Calculated properties

[HSE06 ΔSCF on r²SCAN geometries] reduced-density amorphous InGaZnO4 (ρ = 5.24 g cm⁻³), In atom (with a share of the trapped electrons; neighbours O at 2.10, 2.19, 2.34 and 2.63 Å; nearest metal Zn at 2.86 Å; 2.0 Å from the defect) at an O vacancy with one H 3.1 Å away (charge -1; as H on metal; the missing O was bonded to 1 In, 2 Ga and 1 Zn; the metals nearest to the vacant site are Zn at 1.6 Å, In at 2.0 Å, Ga at 2.3 Å, In at 3.2 Å and Ga at 3.4 Å) (remark: not checked against measurements; a learned potential made the glass; it may ionize in a larger cell; metals trap two of the electrons, and in HSE06 such forms are almost never as stable as charge +1; without the cell's charged background, about 0.2 eV higher per unit of positive charge): EB(In 3d) − ⟨EB(In 3d, defect-free film)⟩ = -1.01 eV
[LAK ΔSCF on r²SCAN geometries] amorphous InGaZnO_x (In/Ga/Zn molar ratio 3/2/1), In atom (neighbours O at 2.07, 2.16, 2.18, 2.29, 2.30 and 2.33 Å; nearest metal In at 3.29 Å), defect-free, quenched sample 6 (remark: not checked against measurements; a learned potential made the glass): EB(In 3d) − ⟨EB(In 3d, defect-free film)⟩ = -0.09 eV
[r²SCAN ΔSCF] amorphous InGaO_x (In/Ga = 3/1), In atom (neighbours O at 2.07, 2.12, 2.17, 2.28, 2.29 and 2.39 Å; nearest metal In at 3.20 Å), defect-free, quenched sample 8 (remark: not checked against measurements; a learned potential made the glass): EB(In 3d) − ⟨EB(In 3d, defect-free film)⟩ = -0.20 eV
[LAK ΔSCF on r²SCAN geometries] amorphous InGaZnO_x (In/Ga/Zn molar ratio 2/3/1), In atom (with a share of the trapped electrons; neighbours O at 2.09, 2.24, 2.32, 2.36 and 2.43 Å; nearest metal Ga at 2.66 Å; 1.85 Å from the defect) at an O vacancy (charge 0; the missing O was bonded to 2 In and 2 Ga; nearest metals Ga at 1.6 Å, In at 1.8 Å, In at 2.5 Å, Ga at 2.8 Å and Zn at 2.9 Å) (remark: not checked against measurements; a learned potential made the glass): EB(In 3d) − ⟨EB(In 3d, defect-free film)⟩ = -0.04 eV